Calculated properties

crystal	space group	case	functional	remark	result
Rh$_{2}$Ga$_{9}$	No. 7	at the r2SCAN equilibrium geometry, lattice constants ordered b < a < c	LAK + Boltzmann transport with a constant relaxation time	the same calculation in r2SCAN missed its lab check on Hall coefficients for a constant mean free path	direction-averaged ordinary low-field Hall coefficient R$_{H}$ at 295 K (negative for electrons) -1.93 ×10⁻¹⁰ m³/C
Mg$_{3}$Au	No. 185	geometry optimized at the r²SCAN level	LAK + Boltzmann transport with a constant relaxation time	the same calculation in r2SCAN missed its lab check on Hall coefficients for a constant mean free path; a component's sign depends on the scattering that is assumed; may not be converged	normal Hall coefficient at 295 K (low field along a, negative for n-type conduction) 1.74 ×10⁻¹⁰ m³/C; ordinary Hall coefficient R$_{0}$ in the low-field limit (T = 295 K, H ∥ c, negative for electrons) 0.369 ×10⁻¹⁰ m³/C; direction-averaged ordinary low-field Hall coefficient R$_{H}$ at 295 K (negative for electrons) 1.28 ×10⁻¹⁰ m³/C
skutterudite LaOs$_{4}$Sb$_{12}$	-	geometry optimized at the r²SCAN level	LAK + Boltzmann transport with a constant mean free path	the same calculation in r2SCAN missed its lab check	ordinary Hall effect (OHE) coefficient at 295 K (weak field, negative for electrons) 24.5 ×10⁻¹⁰ m³/C
D019 ZrNi$_{3}$	-	geometry optimized at the r²SCAN level	LAK + Boltzmann transport with a constant relaxation time	the same calculation in r2SCAN missed its lab check on Hall coefficients for a constant mean free path; a component's sign depends on the scattering that is assumed; so anisotropic that a polycrystal's value can lie far from the mean	normal Hall coefficient at 295 K (low field along a, negative for n-type conduction) 24.5 ×10⁻¹⁰ m³/C; ordinary Hall coefficient R$_{0}$ in the low-field limit (T = 295 K, H ∥ c, negative for electrons) 65.4 ×10⁻¹⁰ m³/C; direction-averaged ordinary low-field Hall coefficient R$_{H}$ at 295 K (negative for electrons) 38.1 ×10⁻¹⁰ m³/C
LiCu$_{2}$Si	No. 225	geometry optimized at the r²SCAN level	LAK + Boltzmann transport with a constant mean free path	the same calculation in r2SCAN missed its lab check	ordinary Hall effect (OHE) coefficient at 295 K (weak field, negative for electrons) 1.66 ×10⁻¹⁰ m³/C
LaAu$_{2}$	No. 191	geometry optimized at the r²SCAN level	r2SCAN + Boltzmann transport with a constant mean free path	this method missed its lab check; the lattice has imaginary phonons at 295 K in one or more functionals; the bands' parts of the mean Hall coefficient nearly cancel, so unequal scattering could change even its sign	normal Hall coefficient at 295 K (low field along a, negative for n-type conduction) 0.907 ×10⁻¹⁰ m³/C; ordinary Hall coefficient R$_{0}$ in the low-field limit (T = 295 K, H ∥ c, negative for electrons) 0.814 ×10⁻¹⁰ m³/C; direction-averaged ordinary low-field Hall coefficient R$_{H}$ at 295 K (negative for electrons) 0.876 ×10⁻¹⁰ m³/C
RhZn13	C2/m	r2SCAN structure, axes c < b < a	LAK + Boltzmann transport with a constant relaxation time	the same calculation in r2SCAN missed its lab check on Hall coefficients for a constant mean free path; a component's sign depends on the scattering that is assumed	direction-averaged ordinary low-field Hall coefficient R$_{H}$ at 295 K (negative for electrons) 1.93 ×10⁻¹⁰ m³/C
MoPt	Pmma	r2SCAN structure, axes b < a < c	r2SCAN+SOC + Boltzmann transport with a constant mean free path	the same calculation in r2SCAN missed its lab check; so anisotropic that a polycrystal's value can lie far from the mean	normal Hall coefficient at 295 K (low field along a, negative for n-type conduction) 1.73 ×10⁻¹⁰ m³/C; ordinary low-field Hall coefficient R$_{H}$ for B ∥ b at 295 K (negative for electrons) 2.10 ×10⁻¹⁰ m³/C; ordinary Hall coefficient R$_{0}$ in the low-field limit (T = 295 K, H ∥ c, negative for electrons) 0.588 ×10⁻¹⁰ m³/C; direction-averaged ordinary low-field Hall coefficient R$_{H}$ at 295 K (negative for electrons) 1.47 ×10⁻¹⁰ m³/C
FeB-type YPt	Pnma	r2SCAN structure, axes b < c < a	PBEsol + Boltzmann transport with a constant mean free path	the same calculation in r2SCAN missed its lab check; a component's sign depends on the scattering that is assumed	normal Hall coefficient at 295 K (low field along a, negative for n-type conduction) -0.585 ×10⁻¹⁰ m³/C; ordinary low-field Hall coefficient R$_{H}$ for B ∥ b at 295 K (negative for electrons) -0.398 ×10⁻¹⁰ m³/C; ordinary Hall coefficient R$_{0}$ in the low-field limit (T = 295 K, H ∥ c, negative for electrons) 0.818 ×10⁻¹⁰ m³/C; direction-averaged ordinary low-field Hall coefficient R$_{H}$ at 295 K (negative for electrons) -0.055 ×10⁻¹⁰ m³/C
Na$_{3}$Pt$_{4}$Ge$_{4}$	No. 217	geometry optimized at the r²SCAN level	PBEsol + Boltzmann transport with a constant mean free path	the same calculation in r2SCAN missed its lab check	ordinary Hall effect (OHE) coefficient at 295 K (weak field, negative for electrons) 1.92 ×10⁻¹⁰ m³/C
D019 MoIr$_{3}$	-	geometry optimized at the r²SCAN level	PBEsol + Boltzmann transport with a constant relaxation time	the same calculation in r2SCAN missed its lab check on Hall coefficients for a constant mean free path; a component's sign depends on the scattering that is assumed	normal Hall coefficient at 295 K (low field along a, negative for n-type conduction) 2.08 ×10⁻¹⁰ m³/C; ordinary Hall coefficient R$_{0}$ in the low-field limit (T = 295 K, H ∥ c, negative for electrons) 3.90 ×10⁻¹⁰ m³/C; direction-averaged ordinary low-field Hall coefficient R$_{H}$ at 295 K (negative for electrons) 2.68 ×10⁻¹⁰ m³/C
ZrMoSi	No. 62	at the r2SCAN equilibrium geometry, lattice constants ordered b < a < c	HSE06 + Boltzmann transport with a constant relaxation time	the same calculation in r2SCAN missed its lab check on Hall coefficients for a constant mean free path; a component's sign depends on the scattering that is assumed	normal Hall coefficient at 295 K (low field along a, negative for n-type conduction) 0.047 ×10⁻¹⁰ m³/C; ordinary low-field Hall coefficient R$_{H}$ for B ∥ b at 295 K (negative for electrons) -7.88 ×10⁻¹⁰ m³/C; ordinary Hall coefficient R$_{0}$ in the low-field limit (T = 295 K, H ∥ c, negative for electrons) 4.20 ×10⁻¹⁰ m³/C; direction-averaged ordinary low-field Hall coefficient R$_{H}$ at 295 K (negative for electrons) -1.21 ×10⁻¹⁰ m³/C
Y3Pd2Si3	Cmcm	r2SCAN structure, axes a < b < c	HSE06 + Boltzmann transport with a constant relaxation time	the same calculation in r2SCAN missed its lab check on Hall coefficients for a constant mean free path; so anisotropic that a polycrystal's value can lie far from the mean	normal Hall coefficient at 295 K (low field along a, negative for n-type conduction) -8.67 ×10⁻¹⁰ m³/C; ordinary low-field Hall coefficient R$_{H}$ for B ∥ b at 295 K (negative for electrons) 8.55 ×10⁻¹⁰ m³/C; ordinary Hall coefficient R$_{0}$ in the low-field limit (T = 295 K, H ∥ c, negative for electrons) 10.3 ×10⁻¹⁰ m³/C; direction-averaged ordinary low-field Hall coefficient R$_{H}$ at 295 K (negative for electrons) 3.38 ×10⁻¹⁰ m³/C
Hf$_{2}$Zn	No. 139	geometry optimized at the r²SCAN level	HSE06 + Boltzmann transport with a constant relaxation time	the same calculation in r2SCAN missed its lab check on Hall coefficients for a constant mean free path	normal Hall coefficient at 295 K (low field along a, negative for n-type conduction) -2.92 ×10⁻¹⁰ m³/C; ordinary Hall coefficient R$_{0}$ in the low-field limit (T = 295 K, H ∥ c, negative for electrons) -1.86 ×10⁻¹⁰ m³/C; direction-averaged ordinary low-field Hall coefficient R$_{H}$ at 295 K (negative for electrons) -2.57 ×10⁻¹⁰ m³/C
Mo2CoB2	Immm	r2SCAN structure, axes a < b < c	LAK + Boltzmann transport with a constant mean free path	the same calculation in r2SCAN missed its lab check	normal Hall coefficient at 295 K (low field along a, negative for n-type conduction) 0.597 ×10⁻¹⁰ m³/C; ordinary low-field Hall coefficient R$_{H}$ for B ∥ b at 295 K (negative for electrons) -0.184 ×10⁻¹⁰ m³/C; ordinary Hall coefficient R$_{0}$ in the low-field limit (T = 295 K, H ∥ c, negative for electrons) 1.84 ×10⁻¹⁰ m³/C; direction-averaged ordinary low-field Hall coefficient R$_{H}$ at 295 K (negative for electrons) 0.750 ×10⁻¹⁰ m³/C
tantalum nickel sulfide (Ta$_{2}$NiS$_{5}$)	No. 63	r2SCAN-relaxed structure, a < b < c	r2SCAN + Boltzmann transport with a constant mean free path	this method missed its lab check; without dispersion, so weakly bound layers or chains may lie too far apart; its Fermi surface is small, so slight doping could change this greatly; it has a gap, or nearly one, in some functional, so may be no metal; the mean Hall coefficient's sign depends on the scattering that is assumed; the bands' parts of the mean Hall coefficient nearly cancel, so unequal scattering could change even its sign; so anisotropic that a polycrystal's value can lie far from the mean; numerically unsure, as it hardly conducts in one direction	normal Hall coefficient at 295 K (low field along a, negative for n-type conduction) 83.2 ×10⁻¹⁰ m³/C; ordinary low-field Hall coefficient R$_{H}$ for B ∥ b at 295 K (negative for electrons) 536 ×10⁻¹⁰ m³/C; ordinary Hall coefficient R$_{0}$ in the low-field limit (T = 295 K, H ∥ c, negative for electrons) -800 ×10⁻¹⁰ m³/C; direction-averaged ordinary low-field Hall coefficient R$_{H}$ at 295 K (negative for electrons) -60.4 ×10⁻¹⁰ m³/C
Ti5CuSb3	P63/mcm	r2SCAN structure	HSE06 + Boltzmann transport with a constant mean free path	the same calculation in r2SCAN missed its lab check; so anisotropic that a polycrystal's value can lie far from the mean	normal Hall coefficient at 295 K (low field along a, negative for n-type conduction) 5.91 ×10⁻¹⁰ m³/C; ordinary Hall coefficient R$_{0}$ in the low-field limit (T = 295 K, H ∥ c, negative for electrons) -9.66 ×10⁻¹⁰ m³/C; direction-averaged ordinary low-field Hall coefficient R$_{H}$ at 295 K (negative for electrons) 0.717 ×10⁻¹⁰ m³/C
RhIn$_{3}$	No. 136	geometry optimized at the r²SCAN level	PBEsol + Boltzmann transport with a constant relaxation time	the same calculation in r2SCAN missed its lab check on Hall coefficients for a constant mean free path; a component's sign depends on the scattering that is assumed	normal Hall coefficient at 295 K (low field along a, negative for n-type conduction) -3.03 ×10⁻¹⁰ m³/C; ordinary Hall coefficient R$_{0}$ in the low-field limit (T = 295 K, H ∥ c, negative for electrons) -19.5 ×10⁻¹⁰ m³/C; direction-averaged ordinary low-field Hall coefficient R$_{H}$ at 295 K (negative for electrons) -8.52 ×10⁻¹⁰ m³/C
Ni$_{5}$Ga$_{3}$	No. 65	r²SCAN geometry, c < a < b setting	r2SCAN + Boltzmann transport with a constant mean free path	this method missed its lab check; a component's sign depends on the scattering that is assumed	normal Hall coefficient at 295 K (low field along a, negative for n-type conduction) -2.39 ×10⁻¹⁰ m³/C; ordinary low-field Hall coefficient R$_{H}$ for B ∥ b at 295 K (negative for electrons) -3.37 ×10⁻¹⁰ m³/C; ordinary Hall coefficient R$_{0}$ in the low-field limit (T = 295 K, H ∥ c, negative for electrons) -0.672 ×10⁻¹⁰ m³/C; direction-averaged ordinary low-field Hall coefficient R$_{H}$ at 295 K (negative for electrons) -2.14 ×10⁻¹⁰ m³/C
theta-CuGa$_{2}$	No. 123	-	r2SCAN + Boltzmann transport with electron-phonon scattering	this method missed its lab check on Hall coefficients for a constant mean free path	normal Hall coefficient at 295 K (low field along a, negative for n-type conduction) -1.14 ×10⁻¹⁰ m³/C; ordinary Hall coefficient R$_{0}$ in the low-field limit (T = 295 K, H ∥ c, negative for electrons) -0.034 ×10⁻¹⁰ m³/C; direction-averaged ordinary low-field Hall coefficient R$_{H}$ at 295 K (negative for electrons) -0.769 ×10⁻¹⁰ m³/C; μ$_{Hall}$ (295 K, e-ph scattering only, from direction-averaged quantities) 11 cm2/V·s
α-PdBi$_{2}$	-	relaxed using the r2SCAN functional, b the shortest axis and a the longest	LAK + Boltzmann transport with a constant mean free path	the same calculation in r2SCAN missed its lab check	direction-averaged ordinary low-field Hall coefficient R$_{H}$ at 295 K (negative for electrons) 2.10 ×10⁻¹⁰ m³/C
La$_{10}$Si$_{8}$O$_{3}$	No. 191	geometry optimized at the r²SCAN level	r2SCAN + Boltzmann transport with a constant relaxation time	this method missed its lab check on Hall coefficients for a constant mean free path	normal Hall coefficient at 295 K (low field along a, negative for n-type conduction) -0.248 ×10⁻¹⁰ m³/C; ordinary Hall coefficient R$_{0}$ in the low-field limit (T = 295 K, H ∥ c, negative for electrons) -7.37 ×10⁻¹⁰ m³/C; direction-averaged ordinary low-field Hall coefficient R$_{H}$ at 295 K (negative for electrons) -2.62 ×10⁻¹⁰ m³/C
TlMo$_{6}$Se$_{8}$	No. 148	geometry optimized at the r²SCAN level	r2SCAN+SOC + Boltzmann transport with a constant mean free path	the same calculation in r2SCAN missed its lab check; a component's sign depends on the scattering that is assumed	normal Hall coefficient at 295 K (low field along a, negative for n-type conduction) 12.2 ×10⁻¹⁰ m³/C; ordinary Hall coefficient R$_{0}$ in the low-field limit (T = 295 K, H ∥ c, negative for electrons) -1.41 ×10⁻¹⁰ m³/C; direction-averaged ordinary low-field Hall coefficient R$_{H}$ at 295 K (negative for electrons) 7.65 ×10⁻¹⁰ m³/C
Sc$_{3}$GaC	No. 221	geometry optimized at the r²SCAN level	r2SCAN + Boltzmann transport with a constant mean free path	this method missed its lab check; its Fermi surface is small, so slight doping could change this greatly	ordinary Hall effect (OHE) coefficient at 295 K (weak field, negative for electrons) -156 ×10⁻¹⁰ m³/C